First-principles data

Within r²SCAN, Hf6NiTe2 (P-62m) is found to have a density ρ of 12.52 g cm⁻³, a formation energy ΔE_cp relative to the most competing phases of -5 meV atom⁻¹, a cohesive energy of 5.77 eV per atom and a density of states at the Fermi level of 0.44 per eV per atom.

Within Boltzmann equation in r²SCAN, scheelite-type GdVO4 is found to have a wave-like tunneling fraction of the lattice thermal conductivity at 300 K calculated with r2SCAN of 5.04 % and a mean fractional phonon linewidth ⟨Γ/ω⟩ at T = 300 K from r²SCAN of 1.7 %.

Within Boltzmann equation in the hybrid HSE06, double perovskite Sr2CuTeO6 (remark: without scattering by spins) is found to have a HSE06 anisotropy ratio (max/min) of the lattice thermal conductivity at 300 K of 1.28, a lowest principal lattice thermal conductivity κ_lat at T = 300 K with the HSE06 hybrid functional of 1.76 W m⁻¹ K⁻¹ and an average lattice thermal conductivity at 300 K from the Boltzmann transport equation (HSE06) of 2.08 W m⁻¹ K⁻¹.

A (102) slab of Co6Ge2B (Amm2) was studied in r²SCAN, where its E_surf equals 1.7 J/m^2.

Within AMSET without the carriers' screening of phonons (r²SCAN's bands fitted to HSE06's, with spin-orbit coupling), La2HgS4 (C2/m) is found to have a hole mobility at 900 K (AMSET) of 0.0 cm2/V·s, a (S²σ)_max for hole doping (AMSET, T = 900 K) of 1.5 μW/(cm K²), a Seebeck coefficient calculated with AMSET at 900 K and a hole concentration of 10¹⁹ cm⁻³ of 571 μV/K, a dimensionless figure of merit at 900 K, optimized over hole concentration, for an assumed phonon thermal conductivity of 0.13, a second-best-axis μ_p at 900 K computed with AMSET of 0.0 cm2/V·s and an inverse hole lifetime due to polar phonons in the impurity-free crystal at 900 K of 905.7 per ps.

tsumoite (BiTe) was studied in r²SCAN+rVV10, where its degree of current spin polarization (negative when minority-spin dominated) equals 0.00 %, its RMS Fermi velocity v_F,rms equals 2.95 10⁵ m/s, its smallest unscreened plasma frequency for any polarisation direction equals 0.17 eV, its plasma energy along the a direction equals 0.39 eV, its b-axis plasma frequency equals 0.39 eV and its plasma frequency along the c axis equals 0.17 eV.

Ba3Ir(CN)3 (P63/m) was studied in r²SCAN, without spin-orbit coupling, at 300 K, where its conduction-band density of states effective mass equals 0.70 m_e and its hole DOS mass equals 4.95 m_e.

Mg2Ge3O8 (P4332) (temperature: 300) was studied in r²SCAN, where its lattice thermal conductivity along the most conductive direction at 300 K (r2SCAN) equals 12.28 W m⁻¹ K⁻¹, its isotropic average of the lattice thermal conductivity tensor at 300 K without isotopic disorder (phonon Boltzmann equation, r2SCAN meta-GGA) equals 12.43 W m⁻¹ K⁻¹, its 4-phonon to total scattering rate ratio for heat-carrying modes (phonon BTE, r2SCAN, 300 K) equals 2.2 %, its cutoff MFP giving half of the total lattice thermal conductivity at 300 K by the BTE with the r2SCAN meta-GGA equals 145.9 nm, its BTE-calculated LTC along the a axis at 300 K using r2SCAN equals 12.28 W m⁻¹ K⁻¹ and its b-axis κ_l at T = 300 K obtained by solving the BTE with the r²SCAN functional equals 12.28 W m⁻¹ K⁻¹.